DFT results

r2SCAN+rVV10 gives Ta2NiTe6 (C2/m) a states at the Fermi level of 0.28 per eV per atom.

HSE predicts that HfTiSnO6 (P42nm) has a calculated band gap of 3.70 eV.

r²SCAN predicts that strontium yttrium tantalate (I4/m) has a density of 6.36 g/cm³.

r2SCAN+U+rVV10 predicts that Cd3CoCl8 (R-3m) has a mean spins with what they induce (Co) of 3 μB.

r²SCAN predicts that Ni2MnMoP4 (Pmm2) (remark: metallic, and in good metals electrons carry most of the heat) has a bulk over shear modulus of 1.68, a longitudinal sound speed of 6.85 km/s, a transverse sound speed of 3.95 km/s, a mean sound speed of 4.38 km/s, a Debye temperature of 555 K and a minimum lattice thermal conductivity of 1.5 W/(m K).

r2SCAN+U predicts that K2FeAlB2P4O18H2 (P1) has a volume of 11.2 Å³ per atom.

r2SCAN + SOC predicts that YFeGa5 (P4/mmm) has a magnetic anisotropy constant of -0.32 MJ/m³ and a magnetic anisotropy energy of -0.25 meV per magnetic atom.

r²SCAN gives Au5MgAs (P4/mmm) a mean interband ε2 from 800 to 2500 nm of 37.

r2SCAN+U gives Cr4Mn3AcO12 (Im-3) a shear modulus of 113 GPa, a Young's modulus of 288 GPa, a Poisson ratio of 0.27, a density of 6.37 g/cm³, a hydrostatic bulk modulus of 213 GPa and a universal anisotropy index of 0.09.

HSE predicts that BiTl2AsTe4 (P2/m) has a calculated least direct gap of 0.36 eV and a calculated band gap with spin-orbit coupling of 0.00 eV.

HSE predicts that CuK2RbF8 (P2/m) has a calculated least direct gap of 2.27 eV.

r²SCAN gives CrAcLiH6 (P-6m2) a states at Fermi level with spin-orbit coupling of 0.12 per eV per atom.

r²SCAN gives BaSrCaWO6 (P222) an electrons per atom (filled shells, Ba 5p) of 5.9, a band centre from the valence band top (filled shells, Ba 5p) of -10.55 eV, an electrons per atom (filled shells, W 5d) of 3.0, a band centre from the valence band top (filled shells, W 5d) of -3.88 eV, an electrons per atom (filled shells, O 2p) of 5.1 and a band centre from the valence band top (filled shells, O 2p) of -1.81 eV.

r²SCAN gives Pt3HfMg2 (P-3m1) a resistivity times mean free path along worst axis of 11.3 ×10⁻¹⁶ Ω m².

r2SCAN+rVV10 predicts that ordered BiOI0.5Br0.5 (P4mm) has a nearest neighbours (Bi–O) of 2.33 Å, a nearest neighbours (Bi–Br) of 3.20 Å and a nearest neighbours (Bi–I) of 3.35 Å.

r²SCAN gives IrSr2O5 (Pnma) a mean Bader charge (Sr) of 1.64 e, a mean Bader charge (Ir) of 2.25 e and a mean Bader charge (O) of -1.11 e.